{"compound": "half-Heusler VFeSb(110)/monoclinic TaON(111)", "method": "r2SCAN+rVV10", "work of separation [J/m2]": 2.55, "smallest cross-interface atomic separation [Å]": 1.85, "interface dipole barrier [eV]": -0.660}
{"compound": "Cu(001) bonded to AlF3(11−20)", "method": "r2SCAN+rVV10", "remark": "this method failed a lab check: a work of adhesion's change between two substrates", "work of separation [J/m2]": 0.300, "Wad (capped at 2γ_metal) [J/m2]": 0.305, "Young contact angle θY [deg]": 148}
{"compound": "α-MoGe2(001)/orthorhombic Cu2SnTe3(010)", "method": "r2SCAN+rVV10", "work of separation [J/m2]": 1.82, "smallest cross-interface atomic separation [Å]": 2.36, "contact potential difference [eV]": -0.240}
{"compound": "L12 CuAu3(110)/cubic SiGe(110)", "method": "r2SCAN+rVV10", "remark": "this method failed a lab check: work of separation", "work of separation [J/m2]": 2.59}
{"compound": "fcc Th(111)/TiSi2(001) (Fddd), fit 4", "method": "r2SCAN+rVV10", "work of separation [J/m2]": 2.87, "smallest cross-interface atomic separation [Å]": 2.76, "contact potential difference [eV]": -0.0693}
{"compound": "cubic Si(100)/tetragonal BaWO4(001)", "method": "r2SCAN+rVV10", "work of separation [J/m2]": 0.927, "smallest cross-interface atomic separation [Å]": 1.77, "interface dipole barrier [eV]": 1.47}
{"compound": "chalcopyrite CuAlTe2(110)/hexagonal WSe2(0001)", "method": "r2SCAN+rVV10", "work of separation [J/m2]": 0.215, "smallest cross-interface atomic separation [Å]": 3.58, "interface dipole barrier [eV]": -0.0685}
{"compound": "pyrochlore La2Zr2O7(110)/half-Heusler DyNiSb(110)", "method": "r2SCAN+rVV10", "work of separation [J/m2]": 0.950, "smallest cross-interface atomic separation [Å]": 2.00, "interface dipole barrier [eV]": -1.08}